Simulation summary

| Formula | Space group | Case | Theory | Result |
|---|---|---|---|---|
| ε-InAu$_3$(001) slab | - | - | r²SCAN+rVV10 | surface energy 0.89 J/m2 |
| TaAg$_3$S$_4$ | I$\bar{4}$2m | - | r²SCAN+rVV10 | formation energy -0.52 eV/atom |
| wurtzite LiCl | - | - | r²SCAN | magnetic moment 0.00 μB/atom |
| AuBi$_2$Te$_5$ | R$\bar{3}$m | - | r²SCAN+rVV10 | magnetic moment 0.00 μB/atom |
| Hf2RePd | Fm-3m | (111) surface | r²SCAN+rVV10 | surface energy 2.53 J/m2 |
| In$_2$K$_4$O$_3$ | C2/m | - | optB86b-vdW | formation energy -1.25 eV/atom |
| GaZn$_2$LiO$_4$ | Pc | compare: mixture | LDA against the same mixture | energy in LDA above the mixture of its competing phases 1 meV per atom |
| TiN: the TiN(001) surface with 3 O added, structure b79c35 | - | - | PBEsol | energy from the start -1.20 eV |